First-principles data

Cd4CaBaSb4 in P2/m, substitutional Ga impurity at the Cd site (GaCd) (7-fold site), 25% Ga doping / PBE / mean density of states in a window of roughly ±0.4 eV centred on EF: 0.200 states/eV per atom
barium orthostannate, (001) slab, about 13 Å thick, with lead in place of the outermost barium / HSE06 / ionization potential (IP): 5.92 eV